With r²SCAN, we obtain for substitutional Zn on the Ag site in hexagonal SrAg2Al3 (space group #191) (1/12 substitution) a substitutional energy of 0.11 eV.
With r²SCAN, we obtain for Y substituting for Sr (9-fold site) in Sr4Nb3O10 (space group I4/mmm) (1 in 8) a substitutional energy of 0.96 eV.
Calculations on Si substituting for P (site 3 of 4) in InAl6P4As3 (space group R3m) (1 in 12) with GGA-PBEsol (remark: doubtful: it relaxed to a cell whose proportions differ from the given one's by over 8%) yield a substitutional energy of 2.19 eV.
With GGA-PBEsol, we obtain for substitutional Nb on the Ti site in corundum-type dititanium trioxide (1/16 substitution) a substitutional energy of 2.08 eV.
Calculations on substitutional Zr on the Hf site (next to 1 C and 4 N) in monoclinic Hf8C3N4 (space group #12) (1/16 substitution) with r²SCAN yield a substitutional energy of -0.09 eV.
With LDA, we obtain for substitutional Cs on the Ba site (12-fold site) in rhombohedral Ba3Ti4O9 (space group #166) (1/6 substitution) (remark: doubtful: it includes the strain energy of another functional's geometry) a substitutional energy of 2.00 eV.
Calculations on Ga substituting for Al (8-fold site) in CoAgAl3 (space group P3m1) (1 in 18) with PET-OMAD-S (machine-learned potential) yield a substitutional energy of 0.17 eV.
With PET-OMat-S (machine-learned potential), we obtain for substitutional Ag on the Au site in orthorhombic V5Au (space group #65) (1/4 substitution) a substitutional energy of 1.13 eV.